Computed values

La2AsSe (Pmmn), Sb substituting for As, 1 in 8; r2SCAN+D3(BJ); near-Fermi-level density of states (DOS, window half-width ≈ 0.4 eV) 0.398 states/eV per atom
ScTi<sub>2</sub>Ir<sub>9</sub> (P4/mmm, #123), neutral Ir vacancy (V<sub>Ir</sub>) (site 1 of 4), 48-atom supercell; r2SCAN+rVV10; near-Fermi-level density of states (DOS, window half-width ≈ 0.4 eV) 0.808 states/eV per atom
Ta3MnSe8 (Imm2); r2SCAN+rVV10 (remark: not the ground state); near-Fermi-level density of states (DOS, window half-width ≈ 0.4 eV) 0.391 states/eV per atom; near-E<sub>F</sub> spin polarization -24.32 %; largest local spin magnetic moment μ<sub>spin</sub> 3.141 Bohr magnetons
PdNi<sub>4</sub>AlP (P4/mmm, #123), Cu atom occupying a Pd lattice site (Cu<sub>Pd</sub>), 1 of 4 replaced; DFT (PBEsol); near-Fermi-level density of states (DOS, window half-width ≈ 0.4 eV) 0.334 states/eV per atom
PdAu<sub>3</sub>Cu<sub>2</sub>In<sub>3</sub> (P-62m, #189), neutral Cu vacancy (V<sub>Cu</sub>), 27-atom supercell; HSE06 hybrid DFT; near-Fermi-level density of states (DOS, window half-width ≈ 0.4 eV) 0.306 states/eV per atom
ScHf<sub>5</sub>N<sub>6</sub> (C2/m, #12), neutral Hf vacancy (V<sub>Hf</sub>) (site 1 of 3), 36-atom supercell; DFT (PBEsol); near-Fermi-level density of states (DOS, window half-width ≈ 0.4 eV) 0.205 states/eV per atom
MgY<sub>2</sub>ScC (P4/mmm, #123), Hf atom occupying a Sc lattice site (Hf<sub>Sc</sub>), 1 of 6 replaced; DFT-LDA; near-Fermi-level density of states (DOS, window half-width ≈ 0.4 eV) 0.893 states/eV per atom
In<sub>4</sub>NP<sub>2</sub>As (Pmm2, #25), neutral In vacancy (V<sub>In</sub>) (next to 2 As and 2 P), 32-atom supercell; r2SCAN+SOC; near-Fermi-level density of states (DOS, window half-width ≈ 0.4 eV) 0.247 states/eV per atom